Al1 Ga1 In1 Sb3 (P2), Tl_In, 1 in every 4 substituted
functional: r2SCAN+D3(BJ)
substitution energy: 0.72 eV

Fe4 Ta1 Zn1 (F-43m), Mo_Ta, 1 in every 4 substituted
functional: GAM
remark: doubtful
substitution energy: 0.62 eV

CdI2-type HfTe2, Ag_Hf, 1 in every 9 substituted
functional: r2SCAN+D3(BJ)
substitution energy: 3.81 eV

Ge1 Sc2 Te4 (C2/m), Pb_Ge, 1 in every 5 substituted
functional: HSE06
remark: doubtful: it includes the strain energy of another functional's geometry
substitution energy: -0.74 eV